Calculations on the Ru4 cluster on a (101)-oriented α-cristobalite SiO2 substrate with NH2 at an areal density of 4.9 nm⁻² (best structure from the search, no reaction with the substrate) with rev-vdW-DF2 (remark: the same calculation in r2SCAN+rVV10 missed its lab check; may include a change of the surface itself; an atom lies within the surface; includes the cost of raising sunken adatoms to the surface; the surface is metastable, as it has a lower form; the flat form isn't level) yield a binding energy per atom relative to isolated adatoms (positive = bound) of 1.35 eV.

Calculations on an N atom (in C6H17HfN2O; bonded to 2 C and Hf; one of 2 alike) of the adsorbed product of the step O-Hf(NEtMe)3* + H2O → O-Hf(NEtMe)2(OH)* + HNEtMe (earlier: Hf(NEtMe)4 binds at O-H and loses NEtMe as HNEtMe) on (0001)-oriented α-Al2O3 with its surface hydroxylated to 15.3 bridging OH per nm² (0.73 nm⁻² coverage) with PBEsol ΔSCF on r²SCAN+rVV10 geometries (remark: not checked against measurements; the product may have lower forms) yield a N 1s binding energy shift vs. N bound to 2 C and Hf in gaseous TEMAH of -1.35 eV.

With DFT (r2SCAN), we obtain for an O atom (bonded to 2 In, 1 Ga and 1 Zn at 1.89 to 2.23 Å) in InGaZnO4 (amorphous, low density, 5.53 g/cm³) (quenched, defect-free, sample ID 2) (remark: such values missed their lab check; a learned potential made the glass; the sign means little, as η is near 1) a ¹⁷O quadrupolar coupling constant C_Q of 2.28 MHz and a quadrupolar asymmetry of 0.93.

Calculations on an O atom (bonded to 2 Al and Ni of the surface) of reacted CO2 (split into O (on Al and Ni) and CO (on Ni)) on clean NiAl(110) (1.08 nm⁻² coverage) with r²SCAN+rVV10 (remark: other products may be lower) yield an O(adsorbate)-Al(surface) bond distance of 1.80 Å, an O(adsorbate)-Ni(surface) bond distance of 1.96 Å and a height above the topmost non-hydrogen atom of the adsorbate-free surface of 1.0 Å.

Calculations on orthorhombic Pca2₁ HfO2 ((111)-oriented layer strained biaxially by -2%, whole-crystal polarization flip in which oxygen goes through the planes of metal atoms, by way of Pbcm) with DFT (PBEsol) (remark: the same calculation in r2SCAN+rVV10 missed its lab check; real films switch at far lower fields) yield an intrinsic coercive field from the maximum slope of the switching path, forward of 17.0 MV/cm and an ideal coercive field from the steepest point of the switching energy profile, backward of 17.0 MV/cm.

Calculations on an In atom (bonded to 5 O; 2.00 Å from the defect) at an O vacancy (charge +2; the missing O was bonded to 1 In and 3 Zn; nearest metals In at 2.0 Å, Zn at 2.4 Å, Zn at 2.4 Å, Zn at 2.5 Å and Zn at 3.1 Å) in amorphous In-Ga-Zn oxide (In:Ga:Zn = 1:1:4) with DFT (r2SCAN) (remark: not checked against measurements; a learned potential made the glass; without the cell's charged background, about 0.2 eV higher per unit of positive charge; with the core hole its sign may differ) yield an initial-state chemical shift of the In 1s binding energy from its mean in the defect-free film of 0.16 eV and an In 1s binding energy shift in the initial-state approximation, relative to the same atom without the defect of 0.52 eV.

With r²SCAN+rVV10, we obtain for anatase TiO2 with 4 La for Ti and 2 O vacancies in 8 formula units (lowest arrangement found, stress-free, space group P21/c) (remark: not checked against measurements; the anatase cell is probably only metastable; the anatase cell is partly reconstructed) a mean Ti–X distance (X = bonded atom) of 1.817 Å, a Ti-site ECoN of 4, a mean La–X distance (X = bonded atom) of 2.419 Å and a La-site ECoN of 6.

With r²SCAN+rVV10 with HSE06 band edges, we obtain for Mg on Mo's site in 3R-MoS2 [R3m] (in the growth that favours it most, with chemical potentials relative to the elements of -3.38 eV for Mg and -2.94 eV for Mo) (remark: a lower state may be missing; not checked against measurements) an E_f(q = -1, EF = E_VBM) of 4.26 eV, an E_f(q = -2, EF = E_VBM) of 5.13 eV and an energy of defect formation with the Fermi level at the gap centre of 3.55 eV.